tantalum(IV) sulfide (No. 166) by r2SCAN+D3(BJ) -> density of states within about 0.4 eV of the Fermi level 0.436 states/eV per atom
D019 trinickel aluminide, (0001) surface, 8.1 Å film by LDA -> surface energy 2.41 J/m²
V₃WO₈ (No. 71) by r2SCAN -> calculated band gap 0.00 eV
K₂TeI₄ (No. 139) by r2SCAN -> volume 45.1 Å³ per atom
BeZnGe2As4 (I-42m), (100) surface, 5.5 Å film by PBEsol -> surface energy 0.89 J/m²
yttrium monocarbide (No. 12), Hᵢ×, 24-atom cell, C-rich by PET-OMat-S (machine-learned potential) -> formation energy -0.88 eV
Mg₈Au₃Sn₂ (No. 65) by PBEsol -> formation energy -0.35 eV per atom
La₃YO₆ (No. 148), Lu_{La}, 1 in 12 by HSE06 -> calculated widest gap near the Fermi level 5.338 eV, calculated gap between filled and empty levels 5.338 eV
Cu₂SnTe₃ (No. 44), (100) surface, 4.3 Å film by PBEsol -> surface energy 0.35 J/m²
Ti₄NbAl₅ (No. 8), V_{Al}× (next to 5 Al and 7 Ti), 30-atom cell, from the pure elements by PET-MAD-S 1.6 (machine-learned potential) -> formation energy 2.67 eV
Ti₄Fe (No. 87), (100) surface, 7.1 Å film by HISS -> density of states within about 0.2 eV of the Fermi level 0.663 states/eV per atom
IrCoPtAl (No. 99), (110) surface, 3.9 Å film by LDA -> work function 5.07 eV
TaMo (No. 12), (100) surface, 7.9 Å film by r2SCAN (remark: doubtful) -> density of states within about 0.2 eV of the Fermi level 0.678 states/eV per atom
CsCl-type cobalt monosilicide, Ga_{Si}, 1 in 16 by r2SCAN -> density of states within about 0.4 eV of the Fermi level 0.351 states/eV per atom, spin polarisation near the Fermi level -47.03 %, net spin moment of the cell 14.69 μB, largest spin moment on one atom 0.974 μB
CaZnGe (No. 189), (10-10) surface, 17.9 Å film by PBEsol -> density of states within about 0.2 eV of the Fermi level 0.227 states/eV per atom
Nb3S4 (P63/m), Fe substituting for Nb, 16.7% Fe by HSE06 -> net spin moment of the cell 2.403 μB, largest spin moment on one atom 3.329 μB
Cr₂MoVO₆ (No. 146), v_{Cr}× (site 1 of 2), 40-atom cell by r2SCAN -> density of states within about 0.4 eV of the Fermi level 0.250 states/eV per atom, spin polarisation near the Fermi level -99.79 %, net spin moment of the cell 4 μB, largest spin moment on one atom 2.673 μB
In₂AlPAs₂ (No. 164), (10-10) surface, 6.7 Å film by PBEsol -> surface energy 0.57 J/m²
MgRu2Al3 (P4/mmm) by PBEsol -> density of states within about 0.2 eV of the Fermi level 0.220 states/eV per atom, shear modulus (Hill average) 84.95 GPa, Young's modulus (Hill average) 207.3 GPa, elastic constant C11 273.5 GPa, elastic constant C12 94.96 GPa, elastic constant C13 82.84 GPa
4H(b)-tantalum(IV) selenide by LDA -> density of states within about 0.4 eV of the Fermi level 0.583 states/eV per atom
ordered Rb₀.₅Li₀.₅Br (No. 71), V_{Li}×, 40-atom cell, from the pure elements by PBEsol -> formation energy 4.07 eV
TaMo3SSe7 (P3m1) by rev-vdW-DF2 -> density of states within about 0.4 eV of the Fermi level 0.233 states/eV per atom
Co₆Mg₃AlSi₂ (No. 71) by SevenNet-l3i5 (machine-learned potential) -> shear modulus (Hill average) 46.17 GPa, Young's modulus (Hill average) 125.6 GPa, highest zone-centre vibration of the computed cell 325.3 cm⁻¹, energy of mixing from Co2MgSi and Co2MgAl in the Fm-3m structure -20.20 meV/atom, Poisson's ratio (Hill average) 0.360, longitudinal speed of sound in a polycrystal 5.966 km/s
NaZnSO₄F (No. 15), V_{Na}×, 32-atom cell by PBEsol -> net spin moment of the cell 1 μB, largest spin moment on one atom 0.054 μB
Ti₂Mo₃ (No. 166), (11-20) surface, 13.2 Å film by r2SCAN -> mean distance to the nearest neighbour 2.617 Å, distance between the film's outermost nuclei 10.95 Å, shortest distance between two atoms 2.552 Å
LaIrSbO₆ (No. 149), (11-20) surface, 5.3 Å film by r2SCAN -> net magnetic moment 0.11 μB per atom
Nb₅B₂As (No. 69), Hᵢ×, 32-atom cell by mTASK -> density of states within about 0.4 eV of the Fermi level 0.272 states/eV per atom
SrMgH₄ (No. 36), Ba_{Sr}, 1 in 8 by M06-SX -> calculated widest gap near the Fermi level 3.880 eV, calculated gap between filled and empty levels 3.880 eV
ZrIrAs (Imm2), neutral As interstitial, 24-atom cell, from the pure elements by revTPSS (remark: doubtful: it includes the strain energy of another functional's geometry) -> formation energy 2.19 eV
CuHfP₂ (No. 129), (101) surface, 9.9 Å film by optB88-vdW (remark: doubtful: it includes the strain energy of another functional's geometry) -> surface energy 1.41 J/m²
Ru₅NiPt₂ (No. 12) by r2SCAN -> calculated band gap 0.00 eV
BaCo₂P₄ (No. 139) by PBEsol -> density of states within about 0.4 eV of the Fermi level 0.591 states/eV per atom